Calculated properties

crystal & case & functional & remark & transition-state energy (relative to the separated reactants) [eV] & activation barrier (from the adsorbed state) [eV] \\
\hline
amorphous HfO$_{2}$ with 6.7 OH/nm² & reaction [C7H5O2]* + HfCl4 → Cl* + [C7H5O2]HfCl3* at a full inhibitor layer of benzoic acid (bound by PhCOOH + OH* → C7H5O2* + H2O; 5.0 per nm²), less one molecule per cell,, 1.19 nm² supercell & HSE06-D3(BJ)//r2SCAN+rVV10 & not checked against measurements; an unconfirmed saddle; one patch of a glass that a learned potential made & -0.06 & 0.60 \\